First-principles data

[r²SCAN] an extra Rh atom in amorphous GeSe, charge -1, mean over cells' lowest sites (remark: this method missed its lab check; a learned potential made the glass; charge or spin leaves the guest in some cells): minimum interatomic distance to Rh = 2.38 Å
[r²SCAN] Rh atom inserted into amorphous ZrO2, for q = 0, averaged over cells with only the lowest-energy site of each counted (remark: this method missed its lab check; a learned potential made the glass): minimum interatomic distance to Rh = 2.09 Å
[r²SCAN] an extra Rh atom in amorphous GeS2, charge +1, mean over cells' lowest sites (remark: this method missed its lab check; a learned potential made the glass; the guest binds to a flaw of the glass in some cells): minimum interatomic distance to Rh = 2.34 Å
[r²SCAN] an extra Rh atom in borosilicate glass with four B to 15 Si, charge +2, mean over cells' lowest sites (remark: this method missed its lab check; the glass is a bond-switching model): minimum interatomic distance to Rh = 2.10 Å